Calculated properties

compound	space group	case	theory	remark	result
CuAgAsO$_4$	#82	-	HSE	doubtful: it relaxed to a cell whose proportions differ from the given one's by over 8%	computed band gap 2.75 eV
CdSiF$_6$	#148	-	GGA-PBEsol	-	shear modulus (Hill average) 21.19 GPa; Young's modulus (Hill average) 48.19 GPa; elastic constant C11 45.24 GPa; elastic constant C12 -6.32 GPa; elastic constant C13 20.15 GPa
AlAsSiSe	#156	-	rSCAN	doubtful	electron effective mass 0.52 m_e
BiKSe$_2$	#160	4.5 GPa	r²SCAN	without LO-TO splitting	highest zone-center phonon 179 cm-1